Relaxed structures from a DFT study of a free-standing (110) film of 4 cation layers cut from non-polar orthorhombic (Pbcn) Hf0.5Zr0.5O2; indexed on a 5.0 × 5.7 × 5.2 Å cell, Hf and Zr in alternate planes, with 3 H2O taken up on each face per 39 Å² cell

They can include metastable forms, forms that only their symmetry keeps from distorting, and reference structures, such as a clean host or a free molecule. Many lattices were held, and may come from another functional. Learned potentials proposed many of the starting structures, and made any amorphous part.

A film (12 H, 8 Hf, 38 O and 8 Zr atoms), relaxed in r2SCAN+rVV10:
66
Lattice="5.2071 0 0 -0.0573 7.5441 0 0 0 31.8" pbc="T T F"
H 4.758 5.806 6.994
H 2.753 2.424 7.192
O 2.622 6.546 7.457
H 2.708 7.533 7.453
H 1.654 6.38 7.567
O 2.833 1.702 7.82
O -0.032 5.704 7.855
H 0.935 1.244 8.43
H 1.389 4.674 8.397
O 2.103 4.421 9.019
O 0.287 0.936 9.084
Zr 3.752 5.715 9.403
Hf 3.717 1.937 9.663
O 4.631 3.728 9.783
O 2.874 7.505 9.946
O 0.213 6.075 10.647
O 2.085 2.29 10.835
Hf 1.176 0.308 10.983
Zr 1.101 4.096 10.991
O 2.803 5.187 11.444
O 4.711 1.444 11.505
O 2.047 0.28 12.801
O 0.139 4.112 12.782
Zr 3.706 1.435 13.298
Hf 3.653 5.199 13.287
O 2.751 3.238 13.54
O 4.585 6.99 13.515
O 0.182 1.804 14.467
O 1.995 5.563 14.472
Hf 1.063 3.619 14.686
Zr 1.04 7.362 14.72
O 2.786 0.934 15.23
O 4.593 4.716 15.21
O 1.947 3.583 16.505
O 0.082 7.358 16.524
Zr 3.633 4.699 17.014
Hf 3.666 0.907 17.054
O 4.552 2.72 17.259
O 2.681 6.5 17.261
O 1.989 1.286 18.21
O 0.099 5.073 18.204
Zr 1.021 3.084 18.442
Hf 1.013 6.872 18.429
O 2.695 4.209 18.95
O 4.604 0.434 18.95
O 0.06 3.086 20.252
O 1.911 6.835 20.251
Zr 3.655 0.433 20.76
Hf 3.582 4.176 20.765
O 2.684 2.218 20.985
O 4.474 5.986 20.995
O 0.125 0.787 21.93
O 1.929 4.544 21.941
Hf 1.026 2.601 22.163
Zr 0.937 6.331 22.157
O 4.563 3.722 22.658
O 2.668 7.438 22.689
H 2.66 0.595 23.367
H 4.095 3.987 23.491
O 1.816 2.207 23.942
O 0.501 6.223 24.14
H 2.293 2.77 24.56
H 2.627 5.282 24.568
H 4.168 5.417 24.728
H 0.622 6.979 24.723
O 3.421 4.782 24.806

A film (12 H, 8 Hf, 38 O and 8 Zr atoms), relaxed in r2SCAN+rVV10:
66
Lattice="5.2071 0 0 -0.0573 7.5441 0 0 0 31.8" pbc="T T F"
H 4.79 5.931 7.022
H 2.39 2.173 7.327
H 2.802 7.537 7.447
H 1.719 6.393 7.522
O 2.691 6.542 7.454
O 3.123 1.657 7.674
O 0.017 5.955 7.883
H 0.272 0.187 8.375
H 1.388 4.698 8.373
O 2.093 4.399 8.977
O 0.273 0.888 9.053
Zr 3.725 5.7 9.414
Hf 3.72 1.919 9.59
O 4.632 3.73 9.719
O 2.871 7.481 9.959
O 0.218 6.059 10.629
O 2.082 2.273 10.754
Zr 1.081 4.059 10.95
Hf 1.166 0.304 10.957
O 2.802 5.153 11.406
O 4.739 1.503 11.464
O 2.061 0.285 12.767
O 0.143 4.109 12.751
Hf 3.66 5.199 13.248
Zr 3.721 1.441 13.251
O 2.754 3.234 13.5
O 4.6 6.993 13.455
O 0.192 1.803 14.43
O 2.003 5.563 14.433
Hf 1.07 3.621 14.651
Zr 1.053 7.365 14.676
O 2.802 0.929 15.192
O 4.597 4.718 15.17
O 1.958 3.582 16.469
O 0.098 7.356 16.485
Hf 3.68 0.901 17.015
Zr 3.645 4.695 16.981
O 4.566 2.715 17.22
O 2.698 6.496 17.229
O 2.004 1.283 18.173
O 0.115 5.069 18.167
Zr 1.033 3.078 18.405
Hf 1.027 6.869 18.393
O 4.619 0.431 18.914
O 2.71 4.199 18.915
O 0.077 3.08 20.218
O 1.924 6.827 20.216
Zr 3.668 0.424 20.725
Hf 3.596 4.167 20.731
O 2.7 2.209 20.955
O 4.488 5.978 20.959
O 0.139 0.779 21.895
O 1.944 4.535 21.908
Hf 1.04 2.592 22.128
Zr 0.95 6.321 22.124
O 4.579 3.717 22.625
O 2.682 7.426 22.655
H 2.675 0.583 23.332
H 4.109 3.976 23.459
O 1.832 2.196 23.907
O 0.511 6.213 24.107
H 2.308 2.759 24.525
H 2.637 5.267 24.54
H 4.177 5.401 24.701
H 0.633 6.969 24.69
O 3.431 4.767 24.778

A film (12 H, 8 Hf, 38 O and 8 Zr atoms), relaxed in r2SCAN+rVV10:
66
Lattice="5.2071 0 0 -0.0573 7.5441 0 0 0 31.8" pbc="T T F"
H 4.762 5.811 7.019
H 2.761 2.431 7.224
O 2.627 6.553 7.484
H 2.713 7.539 7.481
H 1.66 6.386 7.594
O 2.84 1.708 7.85
O -0.027 5.707 7.88
H 1.398 4.678 8.424
H 0.941 1.246 8.459
O 2.111 4.426 9.046
O 0.293 0.937 9.114
Zr 3.761 5.72 9.429
Hf 3.725 1.94 9.692
O 4.639 3.731 9.81
O 2.881 7.508 9.974
O 0.222 6.078 10.673
O 2.091 2.292 10.862
Hf 1.184 0.31 11.014
Zr 1.109 4.099 11.017
O 4.718 1.445 11.535
O 2.812 5.188 11.473
O 2.055 0.281 12.832
O 0.151 4.113 12.81
Zr 3.715 1.432 13.329
Hf 3.663 5.197 13.316
O 4.595 6.987 13.546
O 2.763 3.236 13.57
O 0.193 1.801 14.498
O 2.006 5.563 14.502
Hf 1.074 3.618 14.714
Zr 1.048 7.359 14.755
O 4.603 4.71 15.239
O 2.798 0.928 15.263
O 1.952 3.586 16.536
O 0.089 7.346 16.561
Zr 3.645 4.699 17.045
Hf 3.676 0.895 17.086
O 4.557 2.712 17.301
O 2.686 6.495 17.298
O 1.986 1.278 18.228
O 0.098 5.07 18.254
Zr 1.035 3.081 18.47
Hf 1.029 6.86 18.484
O 4.598 0.4 18.99
O 2.696 4.231 18.968
O 0.034 3.066 20.265
O 1.881 6.868 20.327
Zr 3.642 0.412 20.783
Hf 3.567 4.199 20.786
O 2.661 2.218 20.939
O 4.472 5.976 21.127
O 1.813 4.546 21.826
O 0.111 0.78 21.991
Hf 1.026 2.57 22.108
Zr 0.934 6.334 22.37
O 4.458 3.573 22.687
O 2.639 0.085 22.754
H 3.81 3.264 23.341
H 3.295 7.377 23.377
O 1.912 2.802 23.95
O 4.722 6.346 23.92
H 3.037 5.668 24.205
H 1.983 4.515 24.319
O 2.069 5.501 24.315
H 1.99 2.079 24.576
H 5.139 6.241 24.781

A film (12 H, 8 Hf, 38 O and 8 Zr atoms), relaxed in r2SCAN+rVV10:
66
Lattice="5.2071 0 0 -0.0573 7.5441 0 0 0 31.5" pbc="T T F"
H 3.886 5.175 7
H 2.75 2.021 7.162
H 4.765 3.062 7.765
O 4.194 4.767 7.812
H 0.748 1.989 7.921
O 4.946 2.09 7.861
O 2.325 1.934 8.02
H 0.399 7.211 8.466
H 1.849 3.661 8.623
O 5.023 7.265 9.232
O 1.773 4.344 9.315
Hf 3.657 1.444 9.602
Zr 3.662 5.33 9.721
O 2.552 7.102 9.73
O 4.364 3.325 10.185
O 1.877 1.811 10.654
Hf 1.076 7.261 11.126
Zr 1.053 3.586 11.238
O 5.002 5.58 11.35
O 4.577 0.911 11.451
O 2.37 5.253 11.542
O 1.948 0.214 12.881
O 4.99 3.364 12.887
O 2.403 3.107 13.104
Hf 3.692 5.064 13.162
Zr 3.711 1.401 13.258
O 4.453 6.895 13.702
O 1.897 5.356 14.272
Hf 1.064 3.311 14.69
Zr 1.085 7.173 14.807
O 5.039 1.6 14.885
O 2.432 1.337 15.095
O 4.526 4.502 15.056
O 4.985 6.967 16.448
O 1.878 3.787 16.467
Hf 3.719 1.091 16.731
O 2.387 6.709 16.667
Zr 3.643 4.979 16.829
O 4.458 2.918 17.262
O 1.914 1.378 17.839
Hf 1.033 6.883 18.267
Zr 1.07 3.198 18.374
O 4.945 5.205 18.446
O 4.558 0.536 18.642
O 2.329 4.946 18.656
O 4.939 3.059 19.998
O 1.839 7.375 20.071
O 2.363 2.733 20.201
Hf 3.582 4.68 20.302
Zr 3.671 1.03 20.384
O 4.357 6.459 20.885
O 1.721 4.953 21.359
O 5.124 1.195 21.8
Hf 1.006 2.966 21.802
Zr 0.934 6.827 21.944
O 4.34 3.943 22.196
O 2.372 1.071 22.307
H 4.372 4.598 22.917
H 2.968 1.136 23.063
O 4.805 6.339 23.543
O 1.518 3.513 23.7
O 2.227 6.195 23.723
H 3.237 6.295 23.656
H 2.054 5.22 23.803
H 0.033 6.263 24.398
H 1.297 3.033 24.5
